{"compound": "Na3PrHo2Se6", "space_group": "C2/m", "method": "r2SCAN+rVV10", "m*_DOS (electrons) [mₑ]": 1.3, "300 K effective density of conduction-band states NC [cm⁻³]": 3.7e+19, "energy difference between the first and second conduction bands [eV]": 0.36, "mh [mₑ]": 0.87, "m*_DOS,h [mₑ]": 1.6, "VB effective density of states at 300 K [cm⁻³]": 5e+19}
{"compound": "tetragonal Bi2Ni2Pr", "space_group": "P4/nmm", "method": "r2SCAN", "bare Drude plasma energy [eV]": 3.76, "lowest bare plasma energy over all polarisations [eV]": 3.15, "lowest-energy plasmon [eV]": 13.83, "−ε′/ε″ (633 nm)": 0.07, "αs (opaque sample) [%]": 44, "daylight transmittance of a 10 nm film [%]": 28}
{"compound": "monoclinic C15H10CsNO5", "space_group": "P21", "method": "r2SCAN+rVV10", "N quadrupolar coupling constant CQ (absolute value) [MHz]": 3.30, "highest nuclear quadrupole resonance frequency of nitrogen [MHz]": 2.50}
{"compound": "C14H10BrF3O4", "space_group": "P-1", "method": "r2SCAN+rVV10", "zz component of the Br electric-field-gradient tensor in its principal axis system [×10²¹ V/m²]": 72.2, "EFG asymmetry (Br)": 0.06, "Br quadrupolar coupling constant CQ (absolute value) [MHz]": 539, "highest nuclear quadrupole resonance frequency of bromine [MHz]": 270}
{"compound": "monoclinic Zn2CuSr2", "space_group": "C2/m", "method": "r2SCAN", "reflectance at a wavelength of 450 nm [%]": 62, "reflectance at a wavelength of 550 nm [%]": 69, "reflectance at a wavelength of 633 nm [%]": 69, "reflectance at a wavelength of 650 nm [%]": 70}
{"compound": "triclinic AlInSr4", "space_group": "P-1", "method": "r2SCAN", "Sr 4d PDOS at EF (states/eV/Sr atom)": 0.28, "In 5s PDOS at EF (states/eV/In atom)": 0.009, "In 5p PDOS at EF (states/eV/In atom)": 0.59, "Al 3p PDOS at EF (states/eV/Al atom)": 0.56}
{"compound": "orthorhombic SnFe2P", "space_group": "Pmmn", "method": "r2SCAN", "distance between the nearest iron and phosphorus atoms [Å]": 2.22, "distance between the nearest iron and tin atoms [Å]": 2.73}
{"compound": "tetragonal Ir2RuTi", "space_group": "P4/mmm", "method": "r2SCAN", "ħω_p [eV]": 6.77, "rms Fermi velocity ⟨v_F²⟩^(1/2) [×10⁵ m/s]": 5.00, "ρ0 × λ [×10⁻¹⁶ Ω m²]": 5.98, "minimum plasma energy ħω_p [eV]": 6.66, "maximum plasma frequency [eV]": 6.82, "ρλ product along the best axis [×10⁻¹⁶ Ω m²]": 5.84}
{"compound": "trigonal V2BaSiO8", "space_group": "P-3", "method": "r2SCAN shifted to the HSE06 gap", "ordinary refractive index at 589 nm": 2.00, "refractive index along the c axis at 589 nm": 2.03}
{"compound": "RbLiPaSe3", "space_group": "Cmcm", "method": "r2SCAN+rVV10", "max. atomic-sphere spin moment ms [Bohr magnetons]": 0.99, "energy of the most stable non-altermagnetic spin configuration with respect to the most stable altermagnetic one [meV per magnetic atom]": -1.9}
{"compound": "AgFeGe2O6", "space_group": "C2/c", "method": "r2SCAN+U", "separation of the two highest valence bands in the VBM spin channel [eV]": 0.00}
{"compound": "tetragonal TaAlO4", "space_group": "I41md", "method": "r2SCAN", "ab-plane effective electron mass [mₑ]": 2.5, "electron effective mass along c [mₑ]": 0.72}